DFT results

Calculations on Sn4Hg4PNAs6 [P1, triclinic] with SevenNet-0+D3(BJ) (machine-learned potential) yield a cell volume per atom of 26.1 Å3/atom.
With r²SCAN, we obtain for hafnium titanium oxide (HfTiO4) [P-4m2, tetragonal] a cell volume per atom of 10.4 Å3/atom.
Calculations on chromium sulfide (CrS) [P6_3/mmc, hexagonal] (+2.4% (0001) biaxial strain, out-of-plane dimension fixed) with PBEsol+DMFT yield a theoretical VBM–CBM gap of 0.00 eV.
With HSE, we obtain for magnesium hafnium nitride (MgHf2N) [R3m, rhombohedral] an electronic density of states near the Fermi level (within about 0.2 eV) of 0.377 states/eV per atom and a mean Fermi speed of 5.303 10⁵ m/s.
Calculations on CsBrF2 [R-3m, rhombohedral] with MGGAC (remark: doubtful) yield a directional harmonic mean hole mass ⟨1/m_h*⟩⁻¹ of 4.002 m_0.
Calculations on the Pt-Ni-Ag-Al compound PtNiAg2Al6 [Amm2, orthorhombic] with BEEF-vdW yield an electronic density of states near the Fermi level (within about 0.2 eV) of 0.236 states/eV per atom.
Calculations on the Sc-Nb-Ru-In compound Sc5NbRu8In2 [P2/m, monoclinic] with GGA-PBEsol yield an incompressibility of 176 GPa.
With r²SCAN, we obtain for lead tin zinc sulfide (Pb2SnZnS4) [P4/mmm, tetragonal] a directional harmonic mean hole mass ⟨1/m_h*⟩⁻¹ of 0.157 m_0 and a median photon energy of the optical transitions of 3.050 eV.
Calculations on SbInO3 [Pnma, orthorhombic] with SevenNet-l3i5 (machine-learned potential) yield an incompressibility of 110 GPa.
With r²SCAN+D3(BJ), we obtain for the Pd-Sn compound Pd2Sn3 [P6_3/mmc, hexagonal] (-3% (10-10) biaxial strain) an electronic density of states near the Fermi level (within about 0.2 eV) of 0.289 states/eV per atom, a strain energy of 15.87 meV per atom and an average of the two in-plane principal stresses (tension taken as positive) of -3.845 GPa.
With r²SCAN, we obtain for magnesium cadmium zinc sulfide (MgCdZn2S4) [I-42m, tetragonal] (+2.25% (001) biaxial strain) an electron band mass of 0.21 m_0.
With r²SCAN+D3(BJ), we obtain for palladium tin telluride (Pd5SnTe2) [I4/mmm, tetragonal] (+1% (001) biaxial strain) an electronic density of states near the Fermi level (within about 0.2 eV) of 0.410 states/eV per atom, a strain energy of 1.495 meV per atom and an average of the two in-plane principal stresses (tension taken as positive) of 1.095 GPa.